Calculated properties

the vanadium beryllium boride V₂Be₃B (space group P6₃/mmc) was studied in DFT (r2SCAN), where its lowest plasma frequency of any direction equals 2.55 eV, its highest plasma frequency of any direction equals 4.95 eV, its root-mean-square Fermi velocity equals 3.04 10⁵ m/s, its resistivity times mean free path equals 12.7 10⁻¹⁶ Ω m², its resistivity times mean free path, along the best axis equals 6.9 10⁻¹⁶ Ω m² and its resistivity times mean free path, along the worst axis equals 21.9 10⁻¹⁶ Ω m².
BaSrPI (space group P2₁/m) was studied in DD-RSH-CAM with spin-orbit coupling, where its calculated band gap equals 2.65 eV.
Within DFT (PBE), MnPd2Zn (space group I4/mmm) is found to have a density of 9.47 g/cm³, an energy above competing phases of 12 meV/atom, a cohesive energy of 3.52 eV/atom and a states at Fermi level of 0.17 per eV per atom.
Within DFT (r2SCAN), the lithium iron arsenide LiFeAs (space group I-4m2) is found to have a largest atomic moment of 3.13 μB, a magnetisation of 0.00 T, a size of the spin polarisation at Fermi level of 0.0 % and a lead of parallel spins over the best other order of -190 meV per magnetic atom.
RbZnAs (space group P63/mmc) was studied in hybrid DFT (HSE06), where its calculated least direct gap equals 1.01 eV.
CsGaSn2S6 (space group P1) was studied in r2SCAN+rVV10, where its density equals 3.87 g/cm³, its energy above competing phases equals 8 meV/atom and its cohesive energy equals 3.71 eV/atom.
Within DFT (r2SCAN), BaB₂O₄ (space group C2/c) is found to have a shear modulus of 28 GPa and a Young's modulus of 74 GPa. As measured, BaB2O4 (β, R3) has a Young's modulus of 30 GPa. As measured, BaB2O4 (phase not stated) has a shear modulus of 11 GPa.
Within DFT (r2SCAN), the calcium ruthenium gallium silicide Ca₃Ru₂Ga₂Si₄ (space group Immm) is found to have a shear modulus of 56 GPa and a Young's modulus of 139 GPa.
Within G0W0@r2SCAN, LiClO₄·H₂O (space group P1) is found to have a least direct gap by G0W0 from r2SCAN of 10.42 eV and an excess of the least direct gap over the band gap by G0W0 from r2SCAN of 0.32 eV.
Within DFT (r2SCAN), the sodium bismuth aluminum oxide Na₂Bi₂Al₂O₇ (space group P-3) is found to have a net magnetic moment of 0.00 μB/atom.
LaCuOSe (space group P4/nmm) was studied in DFT (PBE), where its energy above competing phases equals -23 meV/atom.
low-temperature 4H-SrMnO₃ was studied in DFT (PBEsol), where its density equals 5.59 g/cm³.
BI₃ (space group P6₃/m) was studied in r2SCAN+rVV10, where its density equals 4.24 g/cm³ and its cohesive energy equals 2.71 eV/atom. Experiment gives BI3 (P63/m) a density of 3.96 g/cm³ (298 K) and a cohesive energy of 2.38 eV per atom (heats of formation).
the iron nickel silicide FeNiSi (space group P6₃/mmc) was studied in DFT (r2SCAN), where its volume equals 11.2 Å³/atom.
Lu₅Ni₂In₄ intermetallic (space group Pbam) was studied in DFT (r2SCAN), where its volume equals 21.8 Å³/atom.
CsAlGe₃O₈ (space group P-1) was studied in r2SCAN+rVV10, where its formation energy equals -2.20 eV/atom.